Substitutional Si on the Ga site (Si_Ga) in GaSc3N4 (space group Pmm2, no. 25) (1 in 4) was studied in PBE, where its substitution energy equals -0.46 eV.

Experimentally, MgO (Fm-3m) has a mean surface energy of 1 J/m² (298 K, in vacuum or inert gas). The (11-20) surface of h-MgO (space group P63/mmc) (8.8 Å film) was studied in LDA (remark: doubtful: it includes the strain energy of another functional's geometry), where its surface energy equals 1.50 J/m².

NaSr2O6Cl (space group Fm-3m, no. 225) was studied in PBE+D3(BJ), where its formation energy equals -1.58 eV per atom.

In the lab, HfO2 (phase not stated) shows an electron affinity of 2.7 eV. monoclinic HfO2(010) (space group P2_1/c, no. 14) (5.2 Å film) was studied in revPBE, where its electron affinity equals 1.26 eV.

Within PBE, a neutral O vacancy defect (Vac_O) (site 2 of 4) in Hf2SnSiO8 (space group Cmm2, no. 35) (24-atom cell, from the pure elements) is found to have a formation energy of 4.44 eV.

Within PBEsol, HfMoAs4 (space group Cm, no. 8) is found to have a lowest optical phonon at the zone centre (negative if imaginary) of 115.1 cm⁻¹.

Within LAK, PdTa2S4Se2 (space group Cm) is found to have a density of states within about 0.4 eV of the Fermi level of 0.129 states/eV per atom.

Zn8SeS6O (space group F-43m, no. 216) was studied in MACE-MPA-0 (machine-learned potential), where its bulk modulus equals 69 GPa.